Calculations on the 119Sn nuclear gamma resonance (NGR) spectrum of LaCuSnS$_3$ (space group Pnma) with r²SCAN yield an isomer shift (IS) at the Sn site relative to CaSnO$_3$ or SnO$_2$ of 3.74 mm/s, a Sn quadrupole splitting of 0.65 mm/s, a V$_{zz}$(Sn) of 6.82 ×10²¹ V/m² and an EFG asymmetry parameter η at the Sn site of 0.98.

Calculations on the 119Sn nuclear gamma resonance (NGR) spectrum of NiRhSn$_2$ (space group Pnnm) with r²SCAN yield an isomer shift (IS) at the Sn site relative to CaSnO$_3$ or SnO$_2$ of 1.85 mm/s, a Sn quadrupole splitting of -0.94 mm/s, a V$_{zz}$(Sn) of 11.1 ×10²¹ V/m² and an EFG asymmetry parameter η at the Sn site of 0.37.

Calculations on the 119Sn Mössbauer spectrum of Al2SnO(BO3)2 (space group R32) with r²SCAN yield an isomer shift (IS) at the Sn site relative to CaSnO$_3$ or SnO$_2$ of 4.58 mm/s, a Sn quadrupole splitting of 0.41 mm/s, a V$_{zz}$(Sn) of -4.93 ×10²¹ V/m² and an EFG asymmetry parameter η at the Sn site of 0.00.

Calculations on the 119Sn nuclear gamma resonance (NGR) spectrum of Sr$_3$SnS$_4$ (space group Pmm2) with r²SCAN+rVV10 yield an isomer shift (IS) at the Sn site relative to CaSnO$_3$ or SnO$_2$ of 3.73 mm/s, a Sn quadrupole splitting of -0.57 mm/s, a V$_{zz}$(Sn) of 6.62 ×10²¹ V/m² and an EFG asymmetry parameter η at the Sn site of 0.42.

With r²SCAN+rVV10, we obtain for the 119Sn nuclear gamma resonance (NGR) spectrum of Cs$_4$Sn$_2$Te$_7$ (space group C2/c) an isomer shift (IS) at the Sn site relative to CaSnO$_3$ or SnO$_2$ of 1.81 mm/s, a Sn quadrupole splitting of 0.97 mm/s, a V$_{zz}$(Sn) of -10.3 ×10²¹ V/m² and an EFG asymmetry parameter η at the Sn site of 0.92.

With r²SCAN, we obtain for the 119Sn nuclear gamma resonance (NGR) spectrum of Sc$_2$FeSnC (space group P4/mmm) an isomer shift (IS) at the Sn site relative to CaSnO$_3$ or SnO$_2$ of 1.81 mm/s, a Sn quadrupole splitting of 0.62 mm/s, a V$_{zz}$(Sn) of -7.53 ×10²¹ V/m² and an EFG asymmetry parameter η at the Sn site of 0.05.

Calculations on the 119Sn nuclear gamma resonance (NGR) spectrum of Sc$_5$Pd$_4$Sn (space group P4/mmm) with r²SCAN yield an isomer shift (IS) at the Sn site relative to CaSnO$_3$ or SnO$_2$ of 1.97 mm/s, a Sn quadrupole splitting of 1.37 mm/s, a V$_{zz}$(Sn) of -16.5 ×10²¹ V/m² and an EFG asymmetry parameter η at the Sn site of 0.00.

With r²SCAN+rVV10, we obtain for the 119Sn nuclear gamma resonance (NGR) spectrum of Cs$_2$SnI$_4$Br$_2$ (space group C2/m) an isomer shift (IS) at the Sn site relative to CaSnO$_3$ or SnO$_2$ of 1.31 mm/s, a Sn quadrupole splitting of -0.09 mm/s, a V$_{zz}$(Sn) of 1.12 ×10²¹ V/m² and an EFG asymmetry parameter η at the Sn site of 0.07.

Calculations on the 119Sn nuclear gamma resonance (NGR) spectrum of YAg$_2$SnS$_4$ (space group P2/m) with r²SCAN yield an isomer shift (IS) at the Sn site relative to CaSnO$_3$ or SnO$_2$ of 2.79 mm/s, a Sn quadrupole splitting of -0.16 mm/s, a V$_{zz}$(Sn) of 1.75 ×10²¹ V/m² and an EFG asymmetry parameter η at the Sn site of 0.73.

With r²SCAN+rVV10, we obtain for the 119Sn nuclear gamma resonance (NGR) spectrum of Ba$_2$SnSbSe$_5$ (space group Cmc2$_1$) an isomer shift (IS) at the Sn site relative to CaSnO$_3$ or SnO$_2$ of 2.38 mm/s, a Sn quadrupole splitting of 0.81 mm/s, a V$_{zz}$(Sn) of -8.63 ×10²¹ V/m² and an EFG asymmetry parameter η at the Sn site of 0.90.

With r²SCAN, we obtain for the 119Sn nuclear gamma resonance (NGR) spectrum of Zr$_5$SnSb$_2$ (space group I4/mcm) an isomer shift (IS) at the Sn site relative to CaSnO$_3$ or SnO$_2$ of 1.65 mm/s, a Sn quadrupole splitting of -1.19 mm/s, a V$_{zz}$(Sn) of 14.4 ×10²¹ V/m² and an EFG asymmetry parameter η at the Sn site of 0.00.

Calculations on the 119Sn nuclear gamma resonance (NGR) spectrum of La$_6$Sn$_2$SbTe$_3$ (space group C2/m) with r²SCAN+rVV10 yield an isomer shift (IS) at the Sn site relative to CaSnO$_3$ or SnO$_2$ of 1.97 mm/s, a Sn quadrupole splitting of -0.12 mm/s, a V$_{zz}$(Sn) of 1.45 ×10²¹ V/m² and an EFG asymmetry parameter η at the Sn site of 0.03.

With r²SCAN, we obtain for the 119Sn nuclear gamma resonance (NGR) spectrum of Sr$_6$Sn$_2$N (space group P-3m1) an isomer shift (IS) at the Sn site relative to CaSnO$_3$ or SnO$_2$ of 1.77 mm/s, a Sn quadrupole splitting of -0.13 mm/s, a V$_{zz}$(Sn) of 1.62 ×10²¹ V/m² and an EFG asymmetry parameter η at the Sn site of 0.00.

Calculations on the 119Sn Mössbauer spectrum of Y3PtIn3Sn2 (space group P-62m) with r²SCAN yield an isomer shift (IS) at the Sn site relative to CaSnO$_3$ or SnO$_2$ of 1.83 mm/s, a Sn quadrupole splitting of 1.36 mm/s, a V$_{zz}$(Sn) of -16.3 ×10²¹ V/m² and an EFG asymmetry parameter η at the Sn site of 0.00.

Calculations on the 119Sn nuclear gamma resonance (NGR) spectrum of La$_3$Ir$_4$Sn$_4$ (space group I-43m) with r²SCAN yield an isomer shift (IS) at the Sn site relative to CaSnO$_3$ or SnO$_2$ of 1.66 mm/s, a Sn quadrupole splitting of 1.81 mm/s, a V$_{zz}$(Sn) of -21.8 ×10²¹ V/m² and an EFG asymmetry parameter η at the Sn site of 0.00.

With r²SCAN+rVV10, we obtain for the 119Sn Mössbauer spectrum of Ba3SnAs4 (space group Pnma) an isomer shift (IS) at the Sn site relative to CaSnO$_3$ or SnO$_2$ of 1.81 mm/s, a Sn quadrupole splitting of -0.62 mm/s, a V$_{zz}$(Sn) of 6.85 ×10²¹ V/m² and an EFG asymmetry parameter η at the Sn site of 0.80.